Computed values

Formula, Symmetry, Case, Functional, Remark, Result, lab value
Ni2YGe, -, "(10-10)-oriented slab, around 10 Å in thickness, indices relative to the ordered structure's axes, outermost Ni exchanged for Co", HSE06, -, calculated VBM–CBM gap 0.00 eV, -
trigonal AlSiO3, P-31m, "(10-10)-oriented surface, d_slab = 12.3 Å", vdW-DF3-opt2, doubtful: it includes the strain energy of another functional's geometry, surface formation energy 1.58 J m⁻², -
trigonal Bi4As2Se3, P-3m1, "tin dopant on an arsenic site (SnAs), substituted fraction x = 1/8", r2SCAN+D3(BJ), -, cell length a 4.171 angstrom; unit-cell edge length c 16.65 angstrom; ⟨d⟩ from the doped site to its 6 NNs 3.035 angstrom; ΔV_atom/V_atom -0.053 %, -
ScAs3S6, P21/m, "Cl substituting for S (site 2 of 6), 1 in 24", r2SCAN+D3(BJ), -, calculated max. energy gap near EF 0.717 eV; calculated energy gap between occupied and unoccupied states 0.000 eV, -
monoclinic In3AlZn2Si2N8, C2, -, PBEsol, doubtful: it relaxed to a cell whose proportions differ from the given one's by over 8%, calculated VBM–CBM gap 1.41 eV, -
cubic InLiFr2Cl6, Fm-3m, "neutral lithium vacancy defect (VLi), 40-atom host supercell", r2SCAN, -, mean outward NN displacement Δr around the defect 0.088 angstrom; largest displacement magnitude among host-lattice atoms 0.088 angstrom, -
Cd5STe4, I-4m2, "neutral Te interstitial, 30-atom cell", HSE06, -, calculated max. energy gap near EF 1.177 eV; calculated energy gap between occupied and unoccupied states 1.177 eV, -
tetragonal Ga4In4Mg, I4/mmm, "(001)-oriented surface, d_slab = 4.7 Å", HSE06, doubtful, calculated smallest direct gap 0.448 eV, -
orthorhombic WNb5C2N4, Imm2, -, r2SCAN, -, cell length a 2.964 angstrom; cell parameter along the b axis 17.18 angstrom; unit-cell edge length c 5.129 angstrom, -
monoclinic ZnCd4SeTe4, Cm, "(010)-oriented surface, d_slab = 8.9 Å", HSE06, -, calculated smallest direct gap 2.249 eV, -
tetragonal GaIr2Ta, P4/mmm, "neutral hydrogen interstitial (H_i), 32-atom supercell, referenced to the pure elements", r2SCAN+SOC, -, formation energy 0.24 eV, -
hexagonal Zn3Ni2PtZr3, P-62m, "(10-10)-oriented surface, d_slab = 18.0 Å", SevenNet-0 (machine-learned potential), -, surface formation energy 1.67 J m⁻², -
ZrTe3, P21/m, -, MACE-MPA-0 (machine-learned potential), doubtful: it includes the strain energy of another functional's geometry, E_f -0.73 eV atom⁻¹, -
FrLuS2, P63/mmc, "(11-20) surface, 6.0 Å film", PBEsol, -, ionisation energy 3.78 eV, -
orthorhombic TiBaO3, C2221, "hydrogen dopant on an oxygen site (HO) (site 5 of 5), substituted fraction x = 1/18", DD-RSH-CAM, doubtful, M_tot per cell 0.500 Bohr magnetons; highest spin moment of any atom 0.374 Bohr magnetons, -
Cs2LiSb, Cmcm, -, r2SCAN, -, E_f -0.62 eV atom⁻¹, -
SnCdP2 chalcopyrite, -, "molybdenum dopant on a tin site (MoSn), substituted fraction x = 1/8", HSE06, -, calculated max. energy gap near EF 1.050 eV; calculated energy gap between occupied and unoccupied states 1.050 eV; M_tot per cell 2 Bohr magnetons; highest spin moment of any atom 1.323 Bohr magnetons, "undoped SnCdP2 (chalcopyrite, I-42d): band gap 1.17 eV"
orthorhombic Ta2YN4, Cmcm, "arsenic dopant on a nitrogen site (AsN) (next to 3 Ta and 2 Y), substituted fraction x = 1/24", r2SCAN, -, substitutional energy 5.03 eV, -
orthorhombic Sb2O3, Pccn, "(001)-oriented surface, d_slab = 5.4 Å", PBEsol, -, electron affinity 5.51 eV, -
orthorhombic Hg4CdSSe4, F222, "gallium dopant on a mercury site (GaHg) (next to 4 Se), substituted fraction x = 1/12", r2SCAN, -, calculated energy gap between occupied and unoccupied states 0.000 eV, -
trigonal Nb2ZrSnS8, P3m1, "aluminum dopant on a tin site (AlSn), substituted fraction x = 1/4", r2SCAN+rVV10+SOC, -, electronic density of states near the Fermi level (within about 0.4 eV) 0.407 states/eV per atom, -
SnRuLa, -, "(001)-oriented slab, around 10 Å in thickness, indices relative to the ordered structure's axes, outermost La exchanged for Lu", PBEsol, -, mean distance to the closest neighbouring atom 2.555 angstrom; geometric thickness (center to center of the outermost atoms) 7.507 angstrom; first-neighbor distance from a substitutional site to the film's host atoms 2.551 angstrom, -
hexagonal CuPt3Y2, P63/mmc, "tantalum dopant on an yttrium site (TaY), substituted fraction x = 1/12", HSEsol, -, electronic density of states near the Fermi level (within about 0.4 eV) 0.363 states/eV per atom, -
orthorhombic CaSr3Ba2, Amm2, -, HSE06, -, E_f 0.03 eV atom⁻¹, -
orthorhombic CrWB, Immm, "neutral tungsten vacancy defect (VW), 30-atom supercell, referenced to the pure elements", N12, doubtful: it includes the strain energy of another functional's geometry, formation energy 4.54 eV, -
tetragonal Sn2InSb, I-42d, "(110)-oriented surface, d_slab = 4.6 Å", PBEsol, -, ionisation energy 4.28 eV, -
LiFeSi2O6, C2/c, "Ge substituting for Fe, 1 in 4", r2SCAN, not the ground state, M_tot per cell 14 Bohr magnetons; highest spin moment of any atom 3.902 Bohr magnetons, -
Mo, -, "(001)-oriented slab, approx. thickness 8 Å, Nb instead of the outermost Mo", r2SCAN, -, calculated VBM–CBM gap 0.00 eV, -
RbK2Cu3As2, R-3m, "neutral As vacancy, 32-atom cell", HSE06, -, calculated max. energy gap near EF 1.189 eV; calculated energy gap between occupied and unoccupied states 0.165 eV; M_tot per cell 1 Bohr magnetons; highest spin moment of any atom 0.037 Bohr magnetons, -
triclinic In7PAsSb5, P1, "bismuth dopant on an antimony site (BiSb) (site 4 of 5), substituted fraction x = 1/10", AM05, doubtful: it includes the strain energy of another functional's geometry, substitutional energy 0.32 eV, -
MnBi2GeS6, R3, "neutral Bi vacancy (site 1 of 2), 30-atom cell, from the pure elements", AM05, not the ground state; doubtful: it includes the strain energy of another functional's geometry, formation energy 2.21 eV, -
BaMnFeP2, -, "(100) film, about 8 Å thick, with V for the outermost Mn", vdW-DF2, -, magnetic moment per atom 0.63 μ_B/atom, -